DFT results

P_Te in a sheet of MoSeTe (site fraction 1/12) was studied in DFT-PBEsol (remark: doubtful), where its CBM depth below vacuum equals 4.88 eV. Within r2SCAN+D3(BJ), the (10-11) surface of MgZn2N2 in P-3m1 (5.1 Å film) is found to have a CBM depth below vacuum of 3.19 eV. the (11-20) CdZn2S2Se surface in #160 (t_film = 3.9 Å) was studied in r2SCAN+D4, where its CBM depth below vacuum equals 3.33 eV. the (100) strontium trisulfide surface in #113 (t_film = 13.3 Å) was studied in mBEEF, where its CBM depth below vacuum equals 3.78 eV.